Computed values

Crystal; Symmetry; Case; Theory; Remark; Result
dangling bond on a silicon atom with two Si and one O nearest neighbors, in the vicinity of the HfSiO4/Si(001) interface; -; 0.7 Å into the Si from interface 1, the upper (001) face of Si against HfSiO4, total charge 0, reaction: Si• + HF → Si-F + H; HISS; "one path at one site in one model; the released atom ends up bonded, not free; not checked against measurements"; "energy change from the isolated neutral dangling bond and gaseous HF to the initial state -0.16 eV; ETS relative to neutral DB + HF(g) 1.01 eV; energy of the reaction-path end point relative to the neutral dangling bond and HF at infinite separation -1.05 eV"
Ce(C2H6O2)(H2O)6³⁺ (aq); -; "square antiprismatic, doublet, ligand bound by 2 alcohol OH, protonated at coordinated alcohol O ×2; ligand, in any protonation state: ethylene glycol"; B3LYP-D4/C-PCM with 12 explicit outer waters; -; "mean bond length from Ce to the ligand's alcohol OH 2.623 Å; average Ce–OH₂ bond length 2.556 Å; number of hydrogen bonds donated to outer-sphere water molecules 14; number of H-bonds accepted by the solute from the outer waters 3"
corundum (Al2O3); -; nitrogen–magnesium defect pair (NO–MgAl), charge -1, spin 1/2, about C1 symmetry, nucleus: Mg with 5 O at 1.93 to 2.12 Å and 1 N at 2.18 Å, part of the defect, 2.18 Å from the atom with the most spin; r2SCAN on HSE06 geometries; -; "magnesium-25 quadrupole coupling constant eQV_zz/h 4.43 MHz; spin density integrated over the atom's Voronoi cell 0.022 electrons"
c-BN; -; vacancy–silicon defect pair (VB–SiB), charge +1, spin 3/2, about Cs symmetry, nucleus: B with 4 N at 1.53 to 1.58 Å, 3.1 Å from the atom with the most spin, mean of 4 alike; HSE06; in a test radical the isotropic part was over 25% off the all-electron value; "smallest-magnitude principal value of the ¹¹B hyperfine tensor -4.62 MHz; ¹¹B principal hyperfine component A2 (intermediate in magnitude) -7.46 MHz; boron-11 HFC principal value (largest in magnitude) -8.20 MHz; core contribution to A_iso(¹¹B) 0.61 MHz"
Ge-Si hydrolysis aided by H2NCH2CH2NH2 (aqueous, SiGe modeled as the cluster GeH2(SiH3)-SiH3); -; 1 M etchant, +3 explicit H2O, direct reaction, no adduct formed; ωB97M-V/SMD//B3LYP-D4; this method missed its lab check; electronic energy of the product complex relative to the isolated reactants -14.0 kJ/mol
monoclinic HfO2; P21/c, No. 14; tungsten–silicon defect pair (WHf–SiHf), overall spin moment 2 μB when the defect charge is 0, 1 μB when it is -1, metastable arrangement when it is -1; HSE06 + one-dimensional multiphonon theory; "near or past the s-wave limit, so it only shows fast capture; such values missed their lab check badly, and real capture can be far faster"; "direct NMP electron capture cross section, 300 K, charge state 0 1e-13 cm²; direct NMP electron capture cross section, 150 K, charge state 0 1.6e-13 cm²; direct NMP electron capture cross section, 450 K, charge state 0 7.6e-14 cm²; direct multiphonon rate coefficient for electron capture at room temperature into the defect with initial charge q = 0 9.5e-07 cm³/s; activation energy of the electron capture cross-section near 300 K, charge state 0 -0.02 eV"
cation-codoped polar orthorhombic HfO2 containing Sc (12.5% of cation sites) and W (6.25% of cation sites); -; 0 GPa, one Hf26Sc4W2O64 quasirandom supercell, spatially uniform +P to −P switching, cross-plane oxygen motion through Pbcm; LDA; "the same calculation in r2SCAN+rVV10 missed its lab check; real films switch at far lower fields"; "intrinsic Ec from the steepest slope of the path (forward) 20.0 MV/cm; intrinsic switching field from the maximum slope of the energy path, backward 21.0 MV/cm"
amorphous SiO2 with 4.1 F per nm²; -; "etch step (*O)2SiF2 + FNO(g) → (*O)SiF3 + *ONO (FNO breaking the Si-O back bond; once the site has reacted with 1 HF), at the Si that starts bonded to F at 1.56, F at 1.57, O at 1.60 and O at 1.60 Å, whose 1.60 Å bond breaks, 1.45 nm² cell"; transition-state theory on RPBE//r2SCAN+rVV10; "r2SCAN+rVV10 missed its lab check on barriers; a lower path may exist; one patch of a glass that a learned potential made; one site of one small amorphous model; the surface is metastable, as it has a lower form"; "log10 of the elementary-step rate per free surface site in s⁻¹ from the gas at p = 1 Torr and T = 25 °C -14.0; log10 of the elementary-step rate per free surface site in s⁻¹ from the gas at p = 1 Torr and T = 250 °C -7.7; log10 of the elementary-step rate per free surface site in s⁻¹ from the gas at p = 1 Torr and T = 600 °C -4.1"
zinc-blende GaP; F-43m; N on P's site next to a vacancy of Ga, charge -2, spin 1/2, about C1 symmetry, nucleus: P with 3 Ga at 2.34 to 2.37 Å, with the most spin; DD-PBE0 on HSE06 geometries; -; spin density integrated over the atom's Voronoi cell 0.364 electrons
an O vacancy with added N near the interface of amorphous HfO2 on amorphous InGaZn4O7; -; 2.7 Å into the amorphous InGaZn4O7 from interface 1; HSE06; "one site in one model; the passivant doesn't stay bonded at the defect; its depth differs with its charge"; "net spin magnetic moment in charge state +5 0.00 μ_B; d(N–O), shortest bond of the N atom, q = +5 1.216 Å; IAO atomic charge of N for the defect in charge state +5 0.32 e"
amorphous In-Ga-Zn oxide (In:Ga:Zn = 5:1:3); -; "O atom (bonded to 3 In and 1 Zn; 3.45 Å from the defect) at interstitial H (charge -1; as a hydroxyl; nearest metals Ga at 2.3 Å, Zn at 2.4 Å, In at 2.7 Å, Zn at 2.8 Å and In at 2.9 Å)"; LAK on r2SCAN geometries; "such values missed their lab check; a learned potential made the glass; it may ionize in a larger cell; metals trap two of the electrons, and in HSE06 such forms are almost never as stable as charge +1; includes a lasting rearrangement of the glass; the sign means little, as η is near 1"; ¹⁷O NMR quadrupolar coupling parameter C_Q -2.29 MHz
the reaction SiH2Cl2* → SiH2Cl* + Cl* on Ni-terminated δ-Ni2Si(100) (axes b < a < c) precovered with 5.7 CO per nm²; -; 1.05 nm² cell; r2SCAN+rVV10//rev-vdW-DF2; "the same calculation in rev-vdW-DF2 missed its lab check on clean surfaces' barriers; the layer rearranges into a higher form than its reference, and a lower one may exist; an adsorbed state may be short-lived; the barrier may be too high, as the path starts above the reactants' lowest state; the saddle has no imaginary mode on a rigid slab; the barrier may be too low, as DFT didn't follow the whole path"; transition-state energy relative to the adsorbed reactant 1.09 eV
SnSe2 monolayer supported on a polar α-In2Se3-like In2Te3 monolayer; -; 2×2 top layer, 30° interlayer rotation, √3×√3 polar bottom layer strained to fit, its intrinsic dipole pointing away from SnSe2 above its sixfold side; optB86b-vdW; not checked against measurements; "E_CBM(SnSe2) − E_CBM(polar layer) -0.131 eV; conduction band minimum of SnSe2 relative to the vacuum level below the polar layer -4.499 eV"
beta-Si3N4; -; technetium atom occupying a silicon lattice site (TcSi), μ_tot(q = -1) = 0 μB, μ_tot(q = -2) = 1 μB; HSE06; such values missed their lab check; emission linewidth at 0 K for hole capture by the -2 charge state 0.54 eV
pristine (001) facet of C54-type TiSi2; -; "C atom (bonded to 3 H and C, and to Ti of the surface; one of 2 alike) of intact adsorbed Ti(OiPr)4, at a coverage of 0.64/nm²"; r2SCAN on r2SCAN+rVV10 geometries; "the thin slab distorts; the surface is metastable, as it has a lower form"; "ground-state Bader charge of C -0.06 e; QTAIM charge of C in the presence of the core hole, including the hole's charge -1.11 e; Bader electrons gained by the adsorbate upon core-hole creation (overestimates the charge transfer) 0.47"
interstitial H at the Σ3 (111)[1-10] symmetric tilt grain boundary in diamond-cubic Si; -; defect charge 0, 1 atom per 1.16 nm² of GB plane; DD-PBE0; not checked against measurements; impurity segregation energy at the preferred site with respect to an interstitial position in bulk Si (negative = exothermic) -0.04 eV
AlN(10-10) with all Al on-top sites singly occupied by NH2 and all N on-top sites by H; -; band of the Al-N stretch of NH2 bonded to Al and Hf (one mode per cell) at the reacting site after the step N-H* + Hf(NEtMe)4 → N-Hf(NEtMe)3* + HNEtMe, 0.9 nm² supercell; r2SCAN+rVV10; "noisy force constants; the product may have lower forms"; fraction of the band's vibrational character from the assigned motion 76 %
In-Zn-O in the amorphous phase (In:Zn at. ratio 1:1); -; "Zn atom (bonded to 4 O; 3.74 Å from the defect) at an O vacancy with one H 2.3 Å away (charge -1; as H on metal; the missing O was bonded to 1 In and 3 Zn; the metals nearest to the vacant site are In at 1.9 Å, Zn at 2.0 Å, Zn at 2.2 Å, Zn at 2.2 Å and In at 3.0 Å)"; r2SCAN; "not checked against measurements; a learned potential made the glass; it may ionize in a larger cell; metals trap two of the electrons, and in HSE06 such forms are almost never as stable as charge +1; without the cell's charged background, about 0.2 eV higher per unit of positive charge; with the core hole its sign may differ"; "initial-state Zn 1s core-level shift (CLS) from the mean Zn binding energy in the defect-free film -0.05 eV; initial-state zinc 1s core-electron binding energy minus that of the same atom without the defect -0.30 eV"
the aqueous cleavage of the Si-Si bond of SiH(OH)2-SiH3 (a cluster model of silicon) by F⁻ with NH4⁺; -; 3 further explicit waters, etchant at 1 mol/L, its parts already together, associative path; r2SCAN-D4/SMD//B3LYP-D4; "this method missed its lab check; in ωB97M-V/SMD it lies below a neighboring minimum, so is no barrier from that side"; G(TS3, H transfer) − G(isolated reactants) at 25 °C 16.2 kJ/mol
Ga-Zn-O in the amorphous phase (Ga:Zn at. ratio 1:5); -; "Zn atom (bonded to 3 O; to 4 O without the defect; 3.06 Å from the defect) at an O vacancy holding two H (charge 0; as two H on metals; the missing O was bonded to 2 Ga and 1 Zn; nearest metals Ga at 1.8 Å, Zn at 2.0 Å, Ga at 2.8 Å, Zn at 3.2 Å and Zn at 3.3 Å)"; r2SCAN; "not checked against measurements; a learned potential made the glass; includes a lasting rearrangement of the glass; with the core hole its sign may differ"; "initial-state Zn 1s core-level shift (CLS) from the mean Zn binding energy in the defect-free film 1.18 eV; initial-state zinc 1s core-electron binding energy minus that of the same atom without the defect 0.74 eV"
the gas-phase ligand exchange PtH2(CH3)Cp + AlH3 → PtH3Cp + AlH2(CH3); -; -; transition-state theory with Eckart tunneling on PBE0-D3(BJ)//ωB97X-D3(BJ); "not checked against measurements; one step's saddle wasn't found in DFT"; "log₁₀[k∞(100 °C)/(cm³ molec⁻¹ s⁻¹)] -16.9; log₁₀[k∞(200 °C)/(cm³ molec⁻¹ s⁻¹)] -16.2; log₁₀[k∞(300 °C)/(cm³ molec⁻¹ s⁻¹)] -15.7; log₁₀[k∞(400 °C)/(cm³ molec⁻¹ s⁻¹)] -15.3"
Ga-Zn-O in the amorphous phase (Ga:Zn at. ratio 2:1); -; "H atom (neighbours Zn at 1.66 Å (which has 3 O), Ga at 1.83 Å (4 O); nearest O at 2.40 and 2.54 Å) at an O vacancy holding one H (charge 0; as H on metal; the missing O was bonded to 2 Ga and 2 Zn; nearest metals Zn at 1.9 Å, Ga at 2.0 Å, Zn at 2.4 Å, Ga at 2.4 Å and Zn at 3.4 Å)"; LAK on r2SCAN geometries; "not checked against measurements; a learned potential made the glass; it may ionize in a larger cell; this form is never the stable one in HSE06"; "Fermi contact term of the ¹H hyperfine interaction 61.5 MHz; ¹H A-tensor principal value (smallest by absolute value) 58.5 MHz; A_mid(¹H) (hyperfine principal value of intermediate magnitude) 60.0 MHz; strongest principal hyperfine coupling to the hydrogen-1 nucleus 65.8 MHz"
Zn(C2H5)2* → Zn(C2H5)* + C2H5* elementary step on molybdenum (110) with 2.3 acac ligands per square nanometre; -; 1.75 nm² cell, acac: acetylacetonate; r2SCAN+rVV10//rev-vdW-DF2; "the same calculation in rev-vdW-DF2 missed its lab check on clean surfaces' barriers; the layer has a lower arrangement that the search missed; the clean surface's cell may differ in width"; coverage-induced shift of the transition-state energy from its clean-surface value, both relative to the gas phase 0.63 eV
substitutional S (for Ni) at the NiAl/wurtzite-AlN (110)/(000-1) coincidence interface, AlN N-terminated; -; one solute per 0.93 nm² of interface, lattice-matched at 8:11 surface cells with a 12.4° twist, mismatch strain of 3.7% and -2.7% taken up by AlN; r2SCAN; "this method missed its lab check; an idealized interface, with no sites tried inside the AlN; the conductor would break within itself first"; "ΔW_sep per solute atom (Rice-Wang), solute on the NiAl fracture surface, negative for embrittlement -0.76 eV; change in interfacial work of separation ΔW_sep per area, solute on the NiAl side after fracture -0.13 J/m2"